Crystal	Symmetry	System	Theory	Remark	Result
Ti3HfC4	Cmmm	-3% biaxial strain in the (001) plane	PET-OMat-S (machine-learned potential)	-	strain energy per atom 32.20 meV per atom; ⟨σ∥⟩ (tension positive) -16.90 GPa
ilmenite-type TiZnO₃	R-3	+2% (0001) biaxial strain	DFT-HSE06	doubtful	hole conductivity effective mass (directional harmonic mean) 1.465 m₀
VLi₃O₄	P2/c	keeping the Li₃NbO₄ lattice	DFT-PBEsol	-	electron effective mass m* 3.35 m₀
AgCu₃Zr₂Ge₄	C222	keeping the Zr₂Cu₃AgSi₄ lattice	DFT-PBEsol	-	near-Fermi-level density of states (DOS, window half-width ≈ 0.2 eV) 0.273 states/eV per atom
Sn₂LaKO₆	P4/mmm	uniaxially strained by +2.4% along [100], zero transverse strain	SCAN	-	electron effective mass m* 0.22 m₀
NiCa₂AsO₆	I4/m	-	PBE+U	-	magnetization M 0.10 μB per atom
Ga₅N₂PAs₂	R3m	-	PET-MAD-S 1.6 (machine-learned potential)	-	c44 50.48 GPa; Poisson's ratio (Hill) 0.267; Vickers hardness (empirical model) 7.959 GPa; polycrystalline longitudinal sound velocity 5.580 km/s; transverse sound velocity vt of the polycrystalline aggregate 3.145 km/s; Debye temperature from elastic constants 402.2 K
KLaO2	P63/mmc	on the lattice of KYO2	DFT-r2SCAN	-	electron effective mass m* 0.86 m₀
InSb₄Te₇	P-3m1	-	OFR2	doubtful: it includes the strain energy of another functional's geometry	formation energy from the elements -0.16 eV atom⁻¹
TaSr₄SbN₂O₆	Amm2	-	TASK	-	R(589 nm) 11.10 %; index of refraction n for 589 nm light 1.999; extinction coefficient at 589 nm 0.000; index of refraction n for 193 nm light 2.318; extinction coefficient at 193 nm 0.983
Hf₂CN₄	P-3m1	-	DFT-r2SCAN	-	formation energy from the elements -1.31 eV atom⁻¹
SnPt2S3Se3	P3m1	-	r2SCAN+rVV10	-	hole conductivity effective mass (directional harmonic mean) 1.139 m₀
HfSi₅CGe₅	P3m1	-	DFT-PBEsol	-	formation energy from the elements 0.33 eV atom⁻¹
AgCoCaSi₂	I-4m2	-	DFT (LDA)	-	near-Fermi-level density of states (DOS, window half-width ≈ 0.2 eV) 0.750 states/eV per atom; spin polarization near the Fermi level -10.27 %; largest single-site spin moment (m_max) 0.447 μB
MnCo2PdNi4	Pmmm	-	MACE-MPA-0 (machine-learned potential)	-	isotropic shear modulus μ (Hill approximation) 93.47 GPa; modulus of elasticity (Hill average) 238.3 GPa; Poisson's ratio (Hill) 0.275; polycrystalline longitudinal sound velocity 5.766 km/s; transverse sound velocity vt of the polycrystalline aggregate 3.214 km/s; Debye temperature from elastic constants 468.1 K
Pb₃SiC	Ima2	-	DFT-r2SCAN	-	formation energy from the elements 0.53 eV atom⁻¹